Li<sub>2</sub>BeSbH (P3m1, trigonal) was studied in HSE06, where its calculated band-gap energy equals 1.24 eV.
BiThO<sub>3</sub>(IO<sub>3</sub>) (Pca2<sub>1</sub>, orthorhombic) was studied in HSE06, where its calculated smallest direct gap equals 3.85 eV.
NaPd<sub>2</sub>Si<sub>2</sub> (I4/mmm, tetragonal) was studied in PBEsol, where its square-wire resistivity ρ (w = 8 nm, T = 300 K) equals 28.6 micro-ohm cm.
Within anisotropic Eliashberg theory in PBEsol, Lu<sub>2</sub>S (P-3m1, trigonal) is found to have a critical temperature within the anisotropic Migdal–Eliashberg formalism of 0.1 K.